DFT results

La2Sc2Ge2N (space group I4/mmm) by r2SCAN meta-GGA -> density of states within about 0.2 eV of the Fermi level 0.823 states/eV per atom
orthorhombic Se7TaY3 (space group Cmcm) by r2SCAN+D3(BJ) (remark: doubtful) -> hole mass (harmonic mean over directions) 0.710 m_e
MgSbS2Br (space group C2/m) by HSE06 hybrid DFT -> energy of formation -1.0 eV per atom
Nb3Bi (space group Pm-3n) by DFT-LDA -> density of states within about 0.2 eV of the Fermi level 0.459 states/eV per atom